First-principles data

At the PBEsol level, a 2-atom niobium nucleus on the clean MgO(100) surface (most favorable adsorption geometry found, cluster unreacted with the surface) (remark: the same calculation in r2SCAN+rVV10 missed its lab check; the program warned about an electronic state; a cluster changed between flat and heaped in this method; the heaped form may be barely stable, or a saddle) shows an average energy per atom needed to remove all atoms of the cluster from the surface to vacuum as free atoms of 4.02 eV.
At the r²SCAN+rVV10 level, a 5-atom manganese cluster supported on monolayer PtSe2 in the 1T phase (most favorable adsorption geometry found, cluster unreacted with the surface) (remark: this method missed its lab check; rests on an intact structure that is metastable against reacting with the surface; a lower structure may have been missed; the flat form isn't level) shows an average energy per atom needed to remove all atoms of the cluster from the surface to vacuum as free atoms of 2.13 eV and a fragmentation energy into adsorbed clusters of 3 and 2 atoms of 1.08 eV.
At the RPBE level, Mn 6-atom cluster supported on TiN(111) with a complete F layer occupying the next layer of N sites (most favorable adsorption geometry found, cluster unreacted with the surface) (remark: the same calculation in r2SCAN+rVV10 missed its lab check; a larger cell may hold a lower, longer shape; rests on an intact structure that is metastable against reacting with the surface; a cluster changed between flat and heaped in this method; an idealized termination) shows an average energy per atom needed to remove all atoms of the cluster from the surface to vacuum as free atoms of 1.34 eV, a fragmentation energy into adsorbed clusters of 4 and 2 atoms of 2.82 eV and a fragmentation energy into adsorbed clusters of 3 and 3 atoms of 3.29 eV.
At the rev-vdW-DF2 level, a cluster of 2 Sn atoms on the 2×1-reconstructed Si(100) surface with one H adsorbed on each dimer atom (most favorable adsorption geometry found, cluster unreacted with the surface) (remark: the same calculation in r2SCAN+rVV10 missed its lab check; rests on an intact structure that is metastable against reacting with the surface; the program warned about an electronic state; the flat form isn't level) shows an average energy per atom needed to remove all atoms of the cluster from the surface to vacuum as free atoms of 1.96 eV.